- TmPd6Cu [Fm-3m]: DFT (r2SCAN) formation enthalpy -0.46 eV atom⁻¹
- rubidium trifluorocadmate [P4/mbm, No. 127]: r²SCAN+rVV10 formation enthalpy -2.75 eV atom⁻¹
- Cs4CoTe2I2 [Immm, No. 71]: r²SCAN+rVV10 formation enthalpy -1.20 eV atom⁻¹
- LiGaRh4O8 [F-43m]: DFT (r2SCAN) formation enthalpy -1.26 eV atom⁻¹